DFT results

[HSE06 hybrid DFT] B2 VRu (#221), point defect In_{V}, 12.5% In doping: electronic density of states near the Fermi level (within about 0.4 eV) = 0.437 states/eV per atom, spin polarization near E_F = 74.78 %, net spin magnetic moment per cell = 6.159 μB, largest on-site spin moment = 1.550 μB
[SOGGA] Ti2Pd2In intermetallic (#127), (100)-oriented surface, film 11.0 angstroms in thickness: electronic density of states near the Fermi level (within about 0.2 eV) = 1.217 states/eV per atom
[r2SCAN meta-GGA] sodium beryllium sulfide Na2BeS2 (#15), point defect N_{S}, substitution level 1/12: computed occupied-unoccupied gap = 1.448 eV
[r²SCAN+D3(BJ)+SOC] V6PtIn intermetallic (#200), point defect Au_{Pt}, substitution level 1/4 (remark: doubtful: it includes the strain energy of another functional's geometry): ΔE_sub = 1.5 eV
[DFT (PBEsol)] calcium rhodium silicide CaRhSi (#129), (100)-oriented surface, film 8.2 angstroms in thickness: surface formation energy = 1.3 J/m^2
[r2SCAN meta-GGA] Y2AuZn intermetallic (#123), neutral point defect Au_{Zn}, supercell size: 32 atoms: electronic density of states near the Fermi level (within about 0.4 eV) = 0.603 states/eV per atom
[r²SCAN+rVV10] lead mercury telluride Pb7HgTe8 (#47), point defect Sb_{Te} (site 1 of 5), substitution level 1/16: ΔE_sub = 1.4 eV
[r2SCAN meta-GGA] tetragonal Fe2B (I4/mcm), Au substituting for Fe, 1 in 16: electronic density of states near the Fermi level (within about 0.4 eV) = 0.429 states/eV per atom, spin polarization near E_F = -42.93 %, net spin magnetic moment per cell = 34.97 μB, largest on-site spin moment = 2.630 μB